DFT results

Calculations on NiCo(OH)$_6$ (P1) with r2SCAN+U+rVV10 yield a formation energy of -1.06 eV/atom.
With GGA-PBE, we obtain for PrSbTe (Pnma) a formation energy of -1.16 eV/atom.
Calculations on Ca$_2$Be$_2$ZrN$_4$ (P2$_1$/c) with r²SCAN yield a formation energy of -1.44 eV/atom.
Calculations on NaCaBi (F$\bar{4}$3m) with r2SCAN+rVV10 yield a formation energy of -0.82 eV/atom.
Calculations on EuPtAs (I4$_1$md) with r²SCAN yield a formation energy of -1.24 eV/atom.
With GGA-PBE, we obtain for CaY$_3$H$_5$ (P4/nmm) a formation energy of -0.57 eV/atom.
Calculations on BaCuO$_2$ (Cmcm) with r²SCAN yield a formation energy of -1.86 eV/atom.
Calculations on alpha-B$_2$O$_3$ (P3$_1$21) with r2SCAN0 yield a formation energy of -2.60 eV/atom. In the lab, it shows a formation enthalpy of -1273.5 kJ/mol (hexagonal, 298 K).
With rev-vdW-DF2, we obtain for AgAuBr$_4$ (I4/mcm) a formation energy of -0.15 eV/atom.
Calculations on Ra$_7$Sr$_3$(O$_2$)$_{10}$ (Pmmm) with HSE yield a formation energy of -1.79 eV/atom.
With r2SCAN+rVV10, we obtain for Mn$_5$SbTe$_8$ (R$\bar{3}$m) a formation energy of -0.40 eV/atom.
With r²SCAN, we obtain for BiRhTe (Pmn2$_1$) a formation energy of -0.42 eV/atom.
Calculations on Y$_2$Cd$_6$O$_9$ (P$\bar{3}$1m) with r²SCAN yield a formation energy of -1.95 eV/atom.
With r²SCAN, we obtain for Hf6NiSb2 (P-62m) a formation energy of -0.55 eV/atom.
Calculations on Mn$_4$Co$_5$Sn (R$\bar{3}$m) with GGA-PBE yield a formation energy of -0.02 eV/atom.
With r²SCAN, we obtain for TlInP$_2$Se$_6$ (P$\bar{1}$) a formation energy of -0.38 eV/atom.
With GGA-PBE, we obtain for NaMnO2 (P21/c) a formation energy of -1.69 eV/atom.
With HSEsol, we obtain for galena (PbS) (Fm-3m) a formation energy of -0.56 eV/atom. In experiments on it, the formation enthalpy is -100.42 kJ/mol (galena, 298 K).
With r2SCAN+rVV10, we obtain for VOF (P21/c) a formation energy of -2.98 eV/atom.
With r²SCAN, we obtain for PdAuSn$_8$ (C222) a formation energy of -0.06 eV/atom.
Calculations on Rb$_2$Au$_2$P$_2$Se$_6$ (C2/m) with optB86b-vdW yield a formation energy of -0.47 eV/atom.
Calculations on NdIrSi$_3$ (I4mm) with GGA-PBE yield a formation energy of -0.81 eV/atom.
Calculations on Y$_4$Sn$_3$ (I$\bar{4}$3d) with r²SCAN yield a formation energy of -0.89 eV/atom.
With r²SCAN, we obtain for Ca$_3$Al$_4$B$_{12}$ (I4/mmm) a formation energy of -0.39 eV/atom.